At the DFT-r2SCAN level, HoNi4Au (F-43m) shows an imaginary part of the interband dielectric function at 0.5 eV of 65, an imaginary part of the interband dielectric function at 0.75 eV of 48, an imaginary part of the interband dielectric function at 1 eV of 53, an imaginary part of the interband dielectric function at 1.25 eV of 41, an imaginary part of the interband dielectric function at 1.5 eV of 39 and an imaginary part of the interband dielectric function at 2 eV of 24.

At the DFT-r2SCAN level, Nb2S (C2/m) shows an E_f of -0.78 eV per atom.

According to r2SCAN+rVV10, NiIn6Bi2 (P-62m) has an atomic volume of 25.3 A^3/atom.

At the DFT-r2SCAN level, Ti2Mn2C3 (C2/m) shows a calculated band-gap energy of 0.00 eV.

According to DFT-r2SCAN, LaAg(SeO4)2 (P-3m1) has a distance to the convex hull of 71 meV/atom, a cohesive energy (E_coh) of 4.21 eV per atom and a mass density of 4.41 g/cm^3.

According to DFT-r2SCAN, Ba3Nb2O7 (I4/mmm) has an occupation n_5p per Ba atom of 5.9, a centre of gravity of the occupied Ba 5p states with respect to the Fermi energy of -14.10 eV, an occupation n_4d per Nb atom of 2.9, a centre of gravity of the occupied Nb 4d states with respect to the Fermi energy of -5.06 eV, an occupation n_2p per O atom of 5.0 and a centre of gravity of the occupied O 2p states with respect to the Fermi energy of -5.45 eV.

At the DFT-r2SCAN level, La3Co2Ge4 (C2/m) shows an occupation n_4s per Ge atom of 1.4, a centre of gravity of the occupied Ge 4s states with respect to the Fermi energy of -8.56 eV, an occupation n_4p per Ge atom of 2.9 and a centre of gravity of the occupied Ge 4p states with respect to the Fermi energy of -2.55 eV.

According to r2SCAN+rVV10, TlCeNiSe3 (P21/m) has a 6s-projected local density of states at the Fermi level per eV per thallium atom of 0.004, a 6p-projected local density of states at the Fermi level per eV per thallium atom of 0.010, a 5d-projected local density of states at the Fermi level per eV per cerium atom of 0.030, a 4f-projected local density of states at the Fermi level per eV per cerium atom of 3.77, a 3d-projected local density of states at the Fermi level per eV per nickel atom of 0.38 and a 4p-projected local density of states at the Fermi level per eV per selenium atom of 0.053.

According to DFT-r2SCAN, LaPd3Si (P4mm) has a density of states at the Fermi energy of 0.55 per eV per atom.

According to r2SCAN+rVV10, Li2CaBr4 (C2/m) has a splitting of the top two valence bands of 0.21 eV.

At the DFT-r2SCAN level, Ti3InN (C2/m) shows an ε′(633 nm) of 1.3 and a dielectric loss factor ε″ at 633 nm wavelength of 22.

At the DFT-r2SCAN level, Zr2PtIn (P4/mmm) shows a density of states at the Fermi energy of 0.69 per eV per atom.

At the DFT-r2SCAN level, Sc3ZrC2Sb2 (P3m1) shows a ⟨q_Bader⟩(Sc) of 1.63 e, a ⟨q_Bader⟩(Zr) of 1.69 e, a ⟨q_Bader⟩(C) of -2.24 e and a ⟨q_Bader⟩(Sb) of -1.06 e.

At the DFT-r2SCAN level, K2UTcO6 (Fm-3m) shows an atomic volume of 13.7 A^3/atom.

At the r2SCAN+U+rVV10 level, CsTmMnBr6 (P312) shows a Nv at 300 K of 4.3e+20 cm^-3, a spacing between the uppermost valence band and the next one of like spin of 0.00 eV and an E_VBM − E_VBM(opposite spin) of 0.62 eV.

According to DFT-HSE06, AgCr4SnSe8 (F-43m) has a calculated band-gap energy of 0.00 eV.

According to DFT-r2SCAN, PtCu6Zn2 (C2/m) has a ⟨q_Bader⟩(Pt) of -0.86 e, a ⟨q_Bader⟩(Cu) of 0.02 e and a ⟨q_Bader⟩(Zn) of 0.38 e.

At the r2SCAN+U+rVV10 level, Fe(CF3SO3)2·6H2O (P-1) shows a ⟨q_Bader⟩(Fe) of 1.57 e, a ⟨q_Bader⟩(H) of 0.64 e, a ⟨q_Bader⟩(C) of 1.87 e, a ⟨q_Bader⟩(S) of 3.46 e, a ⟨q_Bader⟩(O) of -1.32 e and a ⟨q_Bader⟩(F) of -0.67 e.

At the DFT-r2SCAN level, SrCaPd2Al4 (Amm2) shows an absorption cross section per unit volume of a small sphere in water from 400 to 700 nm of 24 μm²/μm³ and an absorption cross section per unit volume of a small sphere in water from 700 to 1350 nm of 6.6 μm²/μm³.

At the r2SCAN+rVV10 level, CsErNb6Br18 (P-31c) shows an electron effective mass m* of 7.50 mₑ.

At the DFT-r2SCAN level, NiCu2Zn (I-4m2) shows an occupation n_3d per Ni atom of 9.1, a centre of gravity of the occupied Ni 3d states with respect to the Fermi energy of -1.54 eV, an occupation n_3d per Cu atom of 9.8, a centre of gravity of the occupied Cu 3d states with respect to the Fermi energy of -3.21 eV, an occupation n_3d per Zn atom of 10 and a centre of gravity of the occupied Zn 3d states with respect to the Fermi energy of -7.55 eV.

According to DFT-r2SCAN, rubidium-intercalated graphite (RbC8) has a dip position in the reflection spectrum of 470 nm and a reflectivity at the bottom of the spectral dip of 1 %.

At the DFT-r2SCAN level, ordered AuGa1.5Al0.5 (P-4m2) shows an elastic constant C11 of 130 GPa, an elastic constant C12 of 65.4 GPa, an elastic constant C13 of 84.3 GPa, an elastic constant C33 of 116 GPa, an elastic constant C44 of 33.0 GPa and an elastic constant C66 of 15.3 GPa.

At the r2SCAN+rVV10 level, Ba4Zn3 (I4/mmm) shows an absorption cross section per unit volume of a small sphere in water from 400 to 700 nm of 31 μm²/μm³ and an absorption cross section per unit volume of a small sphere in water from 700 to 1350 nm of 7.2 μm²/μm³.